* MgMoPd6 (P4/mmm), neutral Pd-site vacancy (VPd) (next to 2 Mg, 2 Mo and 8 Pd), 32-atom cell, from the pure elements: PBEsol energy of formation 2.06 eV
* TaSn3S4Se4 (Pm), sheet, 2 layers: r²SCAN+D3(BJ) work function 5.53 eV
* SrAgAuSnS4 (C2): AM05 E_f -0.69 eV per atom
* Zr2Si (I4/mcm), In substituting for Si, 1 in 8: TM (remark: doubtful: it includes the strain energy of another functional's geometry) substitutional energy 2.36 eV